Calculated properties

crystal & space group & system & theory & result \\
\hline
hexagonal V$_2$W & P6$_3$/mmc, No. 194 & - & MACE-MPA-0 (machine-learned potential) & lowest zone-centre optic mode frequency (negative when imaginary) 67.62 cm^-1 \\
K2SnBr4 & C2/m & (001) surface, 15.7 Å film & LDA & calculated minimum direct band gap 2.540 eV \\